Calculated properties

* NbPd2Pt4 in #12: optPBE-vdW (remark: doubtful: it includes the strain energy of another functional's geometry) enthalpy of formation -0.37 eV per atom
* LaIr in P63/mmc: r2SCAN+SOC enthalpy of formation -0.76 eV per atom
* Fe3Ge in Fm-3m: r2SCAN enthalpy of formation -0.01 eV per atom
* Ag3NaSe4Zr in #215: HSE06 enthalpy of formation -0.86 eV per atom